{"formula": "reaction (CH3)2NNH2* → N(CH3)2* + NH2* on Ru(0001) precovered with 1.3 cod per nm²", "case": "1.59 nm² cell, cod: 1,5-cyclooctadiene", "xc": "RPBE//rev-vdW-DF2", "remark": "any barrier to entering the layer is left out", "transition-state energy relative to the gas-phase reactant [eV]": 0.23}
{"formula": "reaction CoCp2* → Co(cyclo[CCHCHCHCH])(Cp)* + H* on Co/Si-terminated CoSi(100) precovered with 3.8 I per nm²", "case": "slab cell with a surface area of 1.56 nm²", "xc": "r2SCAN+rVV10//rev-vdW-DF2", "remark": "the same calculation in rev-vdW-DF2 missed its lab check on clean surfaces' barriers; the search may have missed a lower arrangement of the layer; any barrier to entering the layer is left out; the slab's lower magnetic state isn't used", "transition-state energy relative to the gas-phase reactant [eV]": -2.02}
{"formula": "AlI₃(ad) → AlI₂(ad) + I(ad) on Al/Sc-terminated Al₃Sc(111) precovered with N(CH₃)₂ at 4.3 × 10¹⁴ cm⁻²", "case": "slab cell with a surface area of 1.16 nm²", "xc": "r2SCAN+rVV10//rev-vdW-DF2", "remark": "the same calculation in rev-vdW-DF2 missed its lab check on clean surfaces' barriers; the layer rearranges into a higher form than its reference, and a lower one may exist; any barrier to entering the layer is left out", "transition-state energy relative to the gas-phase reactant [eV]": 0.10}
{"formula": "the reaction SiI3N(C(CH3)(NCH3))(CH3)* → Me-amd* + SiI3* on Ni/Si-terminated NiSi(010) (axes b < a < c)", "case": "Me-amd: N,N'-dimethylacetamidinate", "xc": "rev-vdW-DF2", "remark": "this method missed its lab check; the path may rise further; only an estimate, as no saddle converged; further bonds break past the saddle", "transition-state energy relative to the gas-phase reactant [eV]": -1.53}
{"formula": "reaction Rh(C2H4)2(acac)* → Rh(C2H4)2* + acac* on Rh(111) precovered with 10.2 H per nm²", "case": "1.57 nm² cell, acac: acetylacetonate", "xc": "optB88-vdW//rev-vdW-DF2", "remark": "the same calculation in rev-vdW-DF2 missed its lab check on clean surfaces' barriers; any barrier to entering the layer is left out", "transition-state energy relative to the gas-phase reactant [eV]": -1.66}
{"formula": "SiF₂I₂* → SiFI₂* + F* on Si-terminated HfSi(210) (b < c < a)", "xc": "r2SCAN+rVV10//rev-vdW-DF2", "remark": "the same calculation in rev-vdW-DF2 missed its lab check; it probably has a faster way to split", "transition-state energy relative to the gas-phase reactant [eV]": -0.98}
{"formula": "the reaction Ir(MeCp)(cod)* → Ir(MeCp)* + cod* on Ir(111) precovered with 7.4 O per nm²", "case": "1.61 nm² cell, cod: 1,5-cyclooctadiene", "xc": "RPBE//rev-vdW-DF2", "remark": "DFT didn't follow the whole path", "transition-state energy relative to the gas-phase reactant [eV]": 2.27}
{"formula": "reaction Co(EtCp)2* → Co(EtCp)* + (EtCp)* on Si-terminated CoSi2(111) precovered with 4.7 I per nm²", "case": "slab cell with a surface area of 1.49 nm²", "xc": "RPBE//rev-vdW-DF2", "remark": "DFT didn't follow the whole path", "transition-state energy relative to the gas-phase reactant [eV]": 2.91}